[transition-state theory on r2SCAN+rVV10] Si(001)-(2×1):H surface with SB steps of the nonrebonded type, bare only at the reaction site, reaction Si3H8(g) → SiH(SiH3)2* + H* (dissociative adsorption) at two neighbouring atoms of a step's edge (bare Si and bare Si), 4.73 nm² supercell (remark: this method missed its lab check on barriers; a spin crossing wasn't calculated; its electronic state is in doubt): log10 of the rate of crossing the barrier in s⁻¹ (from the gas at 1 Torr, per free site, 400 °C) = 1.7, log10 of the rate of crossing the barrier in s⁻¹ (from the gas at 1 Torr, per free site, 600 °C) = 1.8, log10 of the rate of crossing the barrier in s⁻¹ (from the gas at 1 Torr, per free site, 800 °C) = 1.9, log10 of the rate of crossing the barrier in s⁻¹ (from the gas at 1 Torr, per free site, 1000 °C) = 2.1, log10 of the rate constant of crossing the barrier in s⁻¹ (from the adsorbed state, 400 °C) = 10.2, log10 of the rate constant of crossing the barrier in s⁻¹ (from the adsorbed state, 600 °C) = 10.9
[transition-state theory on HSE06-D3(BJ)//r2SCAN+rVV10] clean GaAs(110), reaction AsH3(g) → AsH2* + H* (dissociative adsorption; AsH2 goes to the Al atom and H to the As atom) at two bonded surface atoms (bare Al and bare As), 1.35 nm² cell (remark: r2SCAN+rVV10 missed its lab check on barriers; a higher saddle may lie on the way): log10 of the rate of crossing the barrier in s⁻¹ (from the gas at 1 Torr, per free site, 400 °C) = 1.3, log10 of the rate of crossing the barrier in s⁻¹ (from the gas at 1 Torr, per free site, 550 °C) = 1.6, log10 of the rate of crossing the barrier in s⁻¹ (from the gas at 1 Torr, per free site, 700 °C) = 1.9, log10 of the rate constant of crossing the barrier in s⁻¹ (from the adsorbed state, 400 °C) = 4.5, log10 of the rate constant of crossing the barrier in s⁻¹ (from the adsorbed state, 550 °C) = 6.0, log10 of the rate constant of crossing the barrier in s⁻¹ (from the adsorbed state, 700 °C) = 7.1
[transition-state theory on RPBE//r2SCAN+rVV10] Si0.5Ge0.5(100)(2×1) with two Cl per dimer (one on each atom), etch step Cl2(g) → Cl (held as an anion, near the surface but with no covalent bond to it) + Cl (on a further Ge and a further Si), with the surface's Ge-Si parted (the first reaction of Cl2 near the Si-Ge back bond of (*Ge)2(*GeCl)SiCl), near the site: one Ge that starts bonded to Si at 2.38, Ge at 2.44, Ge at 2.44 and Ge at 2.45 Å, 1.22 nm² cell (remark: r2SCAN+rVV10 missed its lab check on barriers; another bond may react more easily; one random arrangement of the alloy): log10 of the rate of crossing the barrier in s⁻¹ (from the gas at 1 Torr, per free site, 25 °C) = -17.6, log10 of the rate of crossing the barrier in s⁻¹ (from the gas at 1 Torr, per free site, 250 °C) = -9.0, log10 of the rate of crossing the barrier in s⁻¹ (from the gas at 1 Torr, per free site, 600 °C) = -4.3
[transition-state theory on rev-vdW-DF2//r2SCAN+rVV10] clean (110)-oriented AlAs surface, reaction As(CH3)3(g) → As(CH3)2* + CH3* (dissociative adsorption; As(CH3)2 goes to the As atom and CH3 to the Al atom) at two bonded surface atoms (bare Al and bare As), cell area 1.36 nm² (remark: r2SCAN+rVV10 missed its lab check on barriers): log10 of the rate of crossing the barrier in s⁻¹ (from the gas at 1 Torr, per free site, 400 °C) = -4.1, log10 of the rate of crossing the barrier in s⁻¹ (from the gas at 1 Torr, per free site, 550 °C) = -3.0, log10 of the rate of crossing the barrier in s⁻¹ (from the gas at 1 Torr, per free site, 700 °C) = -2.3, log10 of the rate constant of crossing the barrier in s⁻¹ (from the adsorbed state, 400 °C) = -0.1, log10 of the rate constant of crossing the barrier in s⁻¹ (from the adsorbed state, 550 °C) = 2.3, log10 of the rate constant of crossing the barrier in s⁻¹ (from the adsorbed state, 700 °C) = 4.0
[transition-state theory on HSE06-D3(BJ)//r2SCAN+rVV10 with a CCSD(T) cluster correction] OH-covered a-SiO2 with 4.1 OH sites per nm², reaction O-SiMe2Cl* + H2O → O-SiMe2(OH)* + HCl (co-reactant's ligand exchange; following O-H* + SiMe2Cl2 → O-SiMe2Cl* + HCl; the grafted Si is bonded to one O of the surface), cell area 1.45 nm² (remark: r2SCAN+rVV10 missed its lab check on barriers; one patch of a glass that a learned potential made): log10 of the rate of crossing the barrier in s⁻¹ (from the gas at 1 Torr, per free site, 100 °C) = -8.1, log10 of the rate of crossing the barrier in s⁻¹ (from the gas at 1 Torr, per free site, 200 °C) = -6.3, log10 of the rate of crossing the barrier in s⁻¹ (from the gas at 1 Torr, per free site, 300 °C) = -5.1, log10 of the rate of crossing the barrier in s⁻¹ (from the gas at 1 Torr, per free site, 400 °C) = -4.2, log10 of the rate constant of crossing the barrier in s⁻¹ (from the adsorbed state, 100 °C) = -4.3, log10 of the rate constant of crossing the barrier in s⁻¹ (from the adsorbed state, 200 °C) = -1.4
[transition-state theory on HSE06-D3(BJ)//r2SCAN+rVV10] β-Si3N4(0001) functionalized with 6.0 NH2 and 6.0 NH per square nanometer, reaction N-Zr(C5H5)(NH2)2* + NH3 → N-Zr(NH2)3* + CpH (co-reactant's ligand exchange; following N-H* + ZrCp(NMe2)3 → N-Zr(C5H5)(NMe2)2* + HNMe2 and then N-Zr(C5H5)(NMe2)2* + NH3 → N-Zr(C5H5)(NH2)(NMe2)* + HNMe2 and then N-Zr(C5H5)(NH2)(NMe2)* + NH3 → N-Zr(C5H5)(NH2)2* + HNMe2; the grafted Zr is bonded to one NH of the surface), cell area 1.50 nm² (remark: r2SCAN+rVV10 missed its lab check on barriers; a higher saddle may lie on the way): log10 of the rate of crossing the barrier in s⁻¹ (from the gas at 1 Torr, per free site, 100 °C) = -15.1, log10 of the rate of crossing the barrier in s⁻¹ (from the gas at 1 Torr, per free site, 200 °C) = -11.3, log10 of the rate of crossing the barrier in s⁻¹ (from the gas at 1 Torr, per free site, 300 °C) = -8.8, log10 of the rate of crossing the barrier in s⁻¹ (from the gas at 1 Torr, per free site, 400 °C) = -7.0, log10 of the rate constant of crossing the barrier in s⁻¹ (from the adsorbed state, 100 °C) = -11.3, log10 of the rate constant of crossing the barrier in s⁻¹ (from the adsorbed state, 200 °C) = -5.9
[transition-state theory on RPBE//r2SCAN+rVV10] fluorinated bixbyite In2O3(111), F areal density 10.1 × 10¹⁴ cm⁻², etch step HF(g) → F (on 1 In) + H (on 1 O) (HF splitting its H-F bond, starting over In and O), 1.78 nm² supercell (remark: not checked against measurements; a higher saddle may lie on the way; the surface has many forms, and lower ones may exist): log10 of the rate of crossing the barrier in s⁻¹ (from the gas at 1 Torr, per free site, 600 °C) = 2.0, log10 of the rate constant of crossing the barrier in s⁻¹ (from the adsorbed state, 25 °C) = 1.9, log10 of the rate constant of crossing the barrier in s⁻¹ (from the adsorbed state, 250 °C) = 6.7, log10 of the rate constant of crossing the barrier in s⁻¹ (from the adsorbed state, 600 °C) = 9.2
[transition-state theory on RPBE//r2SCAN+rVV10] clean GaAs(001)-c(4×4)β, reaction GeH4(g) → GeH3* + H* (dissociative adsorption) at the two atoms of one dimer (bare As and bare As), the dimer is the middle one of its block, 1.28 nm² cell (remark: r2SCAN+rVV10 missed its lab check on barriers): log10 of the rate of crossing the barrier in s⁻¹ (from the gas at 1 Torr, per free site, 400 °C) = -10.4, log10 of the rate of crossing the barrier in s⁻¹ (from the gas at 1 Torr, per free site, 550 °C) = -7.9, log10 of the rate of crossing the barrier in s⁻¹ (from the gas at 1 Torr, per free site, 700 °C) = -6.1
[transition-state theory on r2SCAN+rVV10] InN (10-10) surface, otherwise clean, reaction Ga(CH3)3(g) + NH2* → NH(Ga(CH3)2)* + CH4(g) (exchange with a surface group; the two bonds swap partners) at a surface In atom, with an H-terminated N neighbour, 1.61 nm² supercell (remark: not checked against measurements; a barrierless path may exist; a higher saddle may lie on the way; a lower path may exist; the surface rearranged as it relaxed): log10 of the rate of crossing the barrier in s⁻¹ (from the gas at 1 Torr, per free site, 550 °C) = -1.5, log10 of the rate of crossing the barrier in s⁻¹ (from the gas at 1 Torr, per free site, 700 °C) = -1.1, log10 of the rate constant of crossing the barrier in s⁻¹ (from the adsorbed state, 400 °C) = -3.0, log10 of the rate constant of crossing the barrier in s⁻¹ (from the adsorbed state, 550 °C) = 0.1, log10 of the rate constant of crossing the barrier in s⁻¹ (from the adsorbed state, 700 °C) = 2.3
[transition-state theory on HSE06-D3(BJ)//r2SCAN+rVV10] (-111) surface of monoclinic HfO2, hydroxylated with 2.3 terminal and 2.3 bridging OH per nm², reaction O-InMe2* + H2O → O-InMe(OH)* + CH4 (co-reactant's ligand exchange; following O-H* + InMe3 → O-InMe2* + CH4; the grafted In is bonded to one O and one OH of the surface), cell area 1.31 nm² (remark: r2SCAN+rVV10 missed its lab check on barriers; a higher saddle may lie on the way; a lower path may exist; the barrier may be largely the molecule's release from another site): log10 of the rate of crossing the barrier in s⁻¹ (from the gas at 1 Torr, per free site, 400 °C) = 2.3, log10 of the rate constant of crossing the barrier in s⁻¹ (from the adsorbed state, 100 °C) = -3.4, log10 of the rate constant of crossing the barrier in s⁻¹ (from the adsorbed state, 200 °C) = -0.1, log10 of the rate constant of crossing the barrier in s⁻¹ (from the adsorbed state, 300 °C) = 2.1, log10 of the rate constant of crossing the barrier in s⁻¹ (from the adsorbed state, 400 °C) = 3.6
[transition-state theory on rev-vdW-DF2//r2SCAN+rVV10] Ge(100)-(2×1) surface with one OH and one H per dimer (all OH on the same side of the dimer row), etch step (*Ge)2(*GeH)Ge(OH) + HF(g) → (*Ge)(*GeH)GeF(OH) + *GeH (HF breaking the Ge-Ge back bond), the Ge atom with initial neighbours O 1.80 Å, Ge 2.44 Å, Ge 2.45 Å, Ge 2.52 Å, cleaving its 2.44 Å bond, 1.28 nm² slab cell (remark: r2SCAN+rVV10 missed its lab check on barriers): log10 of the rate of crossing the barrier in s⁻¹ (from the gas at 1 Torr, per free site, 250 °C) = -6.5, log10 of the rate of crossing the barrier in s⁻¹ (from the gas at 1 Torr, per free site, 600 °C) = -2.9, log10 of the rate constant of crossing the barrier in s⁻¹ (from the adsorbed state, 25 °C) = -15.2, log10 of the rate constant of crossing the barrier in s⁻¹ (from the adsorbed state, 250 °C) = -3.2, log10 of the rate constant of crossing the barrier in s⁻¹ (from the adsorbed state, 600 °C) = 3.2
[transition-state theory on rev-vdW-DF2//r2SCAN+rVV10] GaN(10-10) surface with one NH2 bonded to each topmost Ga atom and one H to each topmost N atom, reaction N-GaCl2* + NH3 → N-GaCl(NH2)* + HCl (co-reactant's ligand exchange; following N-H* + GaCl3 → N-GaCl2* + HCl; the grafted Ga is bonded to one N and one NH2 of the surface), cell area 0.99 nm² (remark: r2SCAN+rVV10 missed its lab check on barriers; a higher saddle may lie on the way; the products lie above the transition state): log10 of the rate of crossing the barrier in s⁻¹ (from the gas at 1 Torr, per free site, 100 °C) = -3.5, log10 of the rate of crossing the barrier in s⁻¹ (from the gas at 1 Torr, per free site, 200 °C) = -2.4, log10 of the rate of crossing the barrier in s⁻¹ (from the gas at 1 Torr, per free site, 300 °C) = -1.7, log10 of the rate of crossing the barrier in s⁻¹ (from the gas at 1 Torr, per free site, 400 °C) = -1.1, log10 of the rate constant of crossing the barrier in s⁻¹ (from the adsorbed state, 100 °C) = 1.4, log10 of the rate constant of crossing the barrier in s⁻¹ (from the adsorbed state, 200 °C) = 3.5
[transition-state theory on HSE06-D3(BJ)//r2SCAN+rVV10] LiF(100), ligand transfer F* + SiFCl3 → Cl* + SiF2Cl2, which hands Cl to a top Li atom (originally bonded to 5 F), 1.18 nm² supercell (remark: r2SCAN+rVV10 missed its lab check on barriers; a lower path may exist; the saddle may be that of another motion): log10 of the rate of crossing the barrier in s⁻¹ (from the gas at 1 Torr, per free site, 150 °C) = -2.7, log10 of the rate of crossing the barrier in s⁻¹ (from the gas at 1 Torr, per free site, 250 °C) = -2.1, log10 of the rate of crossing the barrier in s⁻¹ (from the gas at 1 Torr, per free site, 350 °C) = -1.6, log10 of the rate constant of crossing the barrier in s⁻¹ (from the adsorbed state, 150 °C) = 2.1, log10 of the rate constant of crossing the barrier in s⁻¹ (from the adsorbed state, 250 °C) = 3.9, log10 of the rate constant of crossing the barrier in s⁻¹ (from the adsorbed state, 350 °C) = 5.2